{"compound": "VTi", "space_group": "P4/nmm", "system": "Hf atom occupying a Ti lattice site (Hf_Ti), 1 in every 16 substituted", "method": "r²SCAN+SOC", "average DOS within approximately ±0.4 eV of the Fermi level [states/eV per atom]": 1.467}
{"compound": "Hf2Co3NiSi4", "space_group": "P-4m2", "system": "Ta substituting for Hf, 1 in 8", "method": "PBEsol", "remark": "doubtful", "net spin magnetic moment per cell [μB]": 2.214}
{"compound": "PdRu3Sc4", "space_group": "P4/mmm", "method": "PBEsol", "average DOS within approximately ±0.4 eV of the Fermi level [states/eV per atom]": 0.589}
{"compound": "platinum dibismuthide (PtBi2)", "space_group": "Pnnm", "system": "(110)-oriented surface, 8.6 Å thick film", "method": "v2-sregTM", "work function [eV]": 4.22}